compound & system & method & remark & isotropic hf interaction constant a of ⁶⁹Ga [MHz] & b(⁶⁹Ga) (axial hf term, A∥ = a + 2b) [MHz] \\
\hline
hexagonal gallium mononitride & complex formed by manganese replacing gallium and the nitrogen self-interstitial (Mn$_{Ga}$–N$_{i}$), charge -1, spin 2, about Cs symmetry, nucleus: Ga with 4 N at 1.92 to 1.96 Å, 3.07 Å from the atom with the most spin, mean of 2 alike & r2SCAN on HSE06 geometries & the isotropic part lacks core polarization; in a test radical the isotropic part was over 25% off the all-electron value & 9.29 & 0.76 \\